Calculated properties

Calculations on the surface reaction BHCl_ads → BCl_ads + H_ads on single-crystal Ru(0001) with r2SCAN+rVV10//rev-vdW-DF2 (remark: the same calculation in rev-vdW-DF2 missed its lab check) yield an activation barrier from the adsorbed reactant of 0.08 eV.
With optB88-vdW//rev-vdW-DF2, we obtain for cyclo[C(C)CHCHCHCHCH]* → CHCHCHCHCHCC* on Mo(110) (remark: the same calculation in rev-vdW-DF2 missed its lab check) an activation barrier from the adsorbed reactant of 0.78 eV.